First-principles data

crystal & case & theory & mean length of the stretching bonds [Å] & Cartesian force constant between the bond's two atoms (along the bond) [eV/Å²] & share of the named motion in the band [%] \\
\hline
hydroxylated α-cristobalite SiO₂(101) (single silanols, 4.9 OH/nm²) & band of the Si-O stretch of O bonded to Hf and Si (mixed with the Hf-O stretch of O bonded to Hf and Si; one mode per cell) at the reacting site before the step O-HfCl3* + Me2NNH2 → O-HfCl2(NHNMe2)* + HCl (earlier: HfCl4 binds at O-H and loses Cl as HCl), simulation cell of 1.6 nm² & r²SCAN+rVV10 & 1.620 & 23.5 & 53 \\